SnZnSeTe [P6₃mc, No. 186], 2D form, 2 layers by sX-LDA (remark: doubtful) → E_vac − E_CBM 5.69 eV